Simulation summary

tetragonal Ir$_2$MgAl (P4/mmm, no. 123) by HSE03 (remark: without LO-TO splitting) → ω$_{max}$(Γ) 393 cm-1
Sb3AlN3P (P3m1) by GGA-PBEsol (remark: without LO-TO splitting) → ω$_{max}$(Γ) 625 cm-1
rhombohedral Rb$_2$KAu$_3$Bi$_2$ (R$\bar{3}$m, no. 166), at 3 GPa by GGA-PBEsol (remark: without LO-TO splitting) → ω$_{max}$(Γ) 170 cm-1
tetragonal AgCuHgGeSe$_4$ (I$\bar{4}$, no. 82), +1% biaxial strain in the (100) plane by r²SCAN (remark: without LO-TO splitting) → ω$_{max}$(Γ) 258 cm-1